Compound & Symmetry & Case & Method & Remark & Lowest eigenvalue of the saddle-point elastic dipole tensor relative to the orientation-averaged ground state (positive for lattice expansion) [eV] & Middle eigenvalue of ΔP = P$_{saddle}$ − ⟨P$_{ground}$ state⟩, with ⟨ ⟩ the average over orientations (positive for lattice expansion) [eV] & max. principal value of the migration dipole tensor, transition state minus orientational average of the ground state (> 0 for expansion) [eV] \\
\hline
cubic diamond (carbon) & - & interstitial Fe diffusion, path: the lowest for long-range travel, charge +1 & PBEsol & the same calculation in r2SCAN missed its lab check & -8.8 & 8.4 & 12.5 \\
ferroelectric orthorhombic hafnium dioxide & - & interstitial He diffusion, path: the lowest for long-range travel along one line, charge 0 & r2SCAN & a rival form or path lies close; not checked against measurements & -2.1 & 5.5 & 15.4 \\
4H-SiC & P63mc & V migration by the interstitial mechanism, path: the lowest for long-range travel within one plane, charge +2 & r2SCAN & the supercell may bias an open shell's anisotropy; not checked against measurements & -7.2 & 3.0 & 24.3 \\
ZB gallium(III) arsenide & - & vacancy-assisted diffusion of substitutional B on Ga sites, path: the lowest for long-range travel, charge -3 & HSE06 & the same calculation in r2SCAN missed its lab check & 2.2 & 4.1 & 11.1 \\
bixbyite indium sesquioxide & - & interstitial Cu diffusion, path: the lowest for long-range travel, charge +1 & HSE06 & not checked against measurements & -3.3 & 0.1 & 1.0 \\
argutite (germanium oxide) & - & vacancy-assisted diffusion of substitutional F on O sites, path: the lowest for long-range travel along one line, charge +3 & HSE06 & the pair may not be bound; a rival form or path lies close; not checked against measurements & -8.9 & 8.0 & 16.0 \\
Cu2O & Pn-3m & In migration by the interstitial mechanism, path: the lowest for long-range travel, charge +1 & HSE06 & a rival form or path lies close; not checked against measurements & -9.2 & -8.9 & -3.1 \\
wurtzite aluminium nitride & P6$_{3}$mc, no. 186 & interstitial Ge diffusion, path: the lowest for long-range travel within one plane, charge 0 & r2SCAN & a rival form or path lies close; not checked against measurements & -15.7 & -1.3 & 15.3 \\
ordered Hf$_{0.5}$Zr$_{0.5}$O$_{2}$ & Pc, no. 7 & interstitial W diffusion, an ordered alloy, path: the lowest for long-range travel along one line, charge +2 & r2SCAN & a rival form or path lies close; not checked against measurements & -26.2 & 0.4 & 9.7 \\
cassiterite (stannic oxide) & - & vacancy-assisted diffusion of substitutional Cl on O sites, path: the lowest for long-range travel, charge +3 & PBEsol & a rival form or path lies close; not checked against measurements & -16.1 & 4.3 & 15.9 \\
hcp Ru & P63/mmc & Co migration by the vacancy mechanism, path: the lowest for long-range travel, on Ru's site, paired with a vacancy of Ru & RPBE & a rival form or path lies close; the same calculation in PBEsol missed its lab check & -0.5 & 1.0 & 10.3 \\
Au & Fm-3m & F migration by the interstitial mechanism, path: the lowest for long-range travel & RPBE & the same calculation in PBEsol missed its lab check & -1.2 & 0.3 & 0.3 \\
alpha-Al2O3 & R-3c & Si migration by the interstitial mechanism, path: the lowest for long-range travel within one plane, charge 0 & PBEsol & not checked against measurements & -31.0 & -0.6 & 12.6 \\
CuAu-type In$_{0.5}$Ga$_{0.5}$As & - & interstitial Cl diffusion, an ordered alloy, path: the lowest for long-range travel within one plane, charge +1 & r2SCAN & a rival form or path lies close; not checked against measurements & -4.7 & -1.4 & 8.9 \\
β-Si3N4 & P63/m & K migration by the interstitial mechanism, path: the lowest for long-range travel along one line, charge +1 & HSE06 & not checked against measurements & -0.6 & 0.6 & 0.6 \\
θ-tantalum mononitride & - & vacancy-assisted diffusion of substitutional Ti on Ta sites, path: the lowest for long-range travel within one plane & PBEsol & not checked against measurements & -0.6 & 1.4 & 17.0 \\
β-Ga2O3 & C2/m & Fe migration by the interstitial mechanism, path: the lowest for long-range travel along one line, charge +3 & r2SCAN & a rival form or path lies close; the supercell may bias an open shell's anisotropy; not checked against measurements & -5.1 & -2.0 & 2.8 \\
wurtzite GaN & P63mc & Sc migration by the vacancy mechanism, path: the lowest for long-range travel within one plane, on Ga's site, paired with a vacancy of Ga, charge -3 & PBEsol & a rival form or path lies close; not checked against measurements & -12.0 & 0.0 & 4.5 \\
body-centered cubic niobium metal & - & vacancy-assisted diffusion of substitutional W on Nb sites, path: the lowest for long-range travel & RPBE & a rival form or path lies close; an unconfirmed saddle; the same calculation in PBEsol missed its lab check & -4.1 & 2.2 & 2.2 \\
zinc-blende SiGe & F-43m & Ag migration by the interstitial mechanism, an ordered alloy, path: the lowest for long-range travel, charge +1 & PBEsol & not checked against measurements & -1.4 & 3.1 & 3.1 \\
Ag & Fm-3m & B migration by the interstitial mechanism, path: the lowest for long-range travel & PBEsol & this method missed its lab check & -3.3 & -1.4 & 12.1 \\
3C-gallium(III) phosphide & - & interstitial Al diffusion, path: the lowest for long-range travel, charge +3 & r2SCAN & not checked against measurements & -1.1 & 1.0 & 1.0 \\
rock-salt magnesia & - & vacancy-assisted diffusion of substitutional Cl on O sites, path: the lowest for long-range travel, charge +1 & DD-r²SCAN & a rival form or path lies close; not checked against measurements & 6.6 & 9.7 & 19.7 \\
monoclinic zirconium oxide & - & vacancy-assisted diffusion of substitutional F on O sites, path: the lowest for long-range travel within one plane, charge +3 & PBEsol & the pair may not be bound; a rival form or path lies close; not checked against measurements & -8.1 & -1.7 & 1.5 \\
α-beryllia & - & interstitial H diffusion, path: the lowest for long-range travel within one plane, charge -1 & HSE06 & not checked against measurements & -0.4 & 2.0 & 14.0 \\
diamond cubic elemental silicon & - & interstitial Co diffusion, path: the lowest for long-range travel, charge +1 & r2SCAN & this method missed its lab check & 1.7 & 2.1 & 3.9 \\
zinc-blende indium(III) phosphide & F$\bar{4}$3m, no. 216 & interstitial Cu diffusion, path: the lowest for long-range travel, charge +1 & DD-r²SCAN & the same calculation in r2SCAN missed its lab check & -1.9 & -0.5 & 0.9 \\
cubic zinc(II) sulfide & - & interstitial Cu diffusion, path: the lowest for long-range travel, charge +1 & r2SCAN & not checked against measurements & -1.5 & -0.8 & -0.3 \\
fcc Ir & Fm-3m & N migration by the interstitial mechanism, path: the lowest for long-range travel & RPBE & the same calculation in PBEsol missed its lab check & -6.6 & 5.4 & 5.4 \\
CaF2-type cobalt disilicide & - & interstitial He diffusion, path: the lowest for long-range travel & RPBE & not checked against measurements & 7.6 & 8.0 & 11.3 \\
sinoite (disilicon dinitride oxide) & - & interstitial La diffusion, path: the lowest for long-range travel along one line, charge +3 & r2SCAN & not checked against measurements & -9.8 & -0.8 & 10.3 \\
Rh & Fm-3m & Re migration by the vacancy mechanism, path: the lowest for long-range travel, on Rh's site, paired with a vacancy of Rh & RPBE & a rival form or path lies close; the same calculation in PBEsol missed its lab check & -1.2 & 3.0 & 12.0 \\